formula; method; remark; area-specific resistance [fΩ m²]; 1 − T̄ (T̄ = mean electron transmission probability) [%]; Landauer conductance divided by cross-sectional area [×10¹⁵ S/m²]
the (30-31)[1-210] symmetric tilt grain boundary in hcp Hf; PBEsol + spin-orbit coupling + Landauer transport; the same calculation in r2SCAN missed its lab check; 2.82; 58.5; 0.2079